SrV(BO3)2 [P-1, triclinic] was studied in r²SCAN+U, where its strontium electric field gradient (V_zz) equals -3.23 ×10²¹ V/m², its EFG asymmetry parameter η at the Sr site equals 0.65, its magnitude of e²qQ/h at the Sr site equals 23.8 MHz, its highest NQR transition frequency for Sr equals 3.83 MHz, its vanadium electric field gradient (V_zz) equals 6.93 ×10²¹ V/m² and its EFG asymmetry parameter η at the V site equals 0.32.